crystal  space group  theory  remark  E_form [eV atom⁻¹]
B2 Ga1 P3  #156  GGA-PBEsol  -  -0.20
Ni1 Ru1  #123  HSE06 hybrid DFT  -  0.28
In1 N2 Y1  #141  PET-OMAD-S (machine-learned potential)  -  -0.85
Re1 S3 Se1 Sn1  #156  HSE06+D3(BJ)  -  -0.26
Co1 In1 Mn1 Ni1  #216  GGA-PBEsol  -  -0.01
Br4 Cl3 I1 Pb4  #8  r2SCAN+rVV10  -  -1.26
Hg1 Mg1 S2  #122  r2SCAN meta-GGA  -  -0.94
Ni2 Si2 Y1  #139  r2SCAN+rVV10  -  -0.89
Mo2 Nb2 Se5 Te3  #156  revTPSS  doubtful: it includes the strain energy of another functional's geometry  -0.60
Li5 P1 S1  #123  PBEsol+D3(BJ)  doubtful: it includes the strain energy of another functional's geometry  -1.02
Mg1 Sn1 Ti2  #123  revTPSS  -  -0.23
I5 Li1 Na1 Rb3  #44  PET-OMat-S (machine-learned potential)  -  -1.47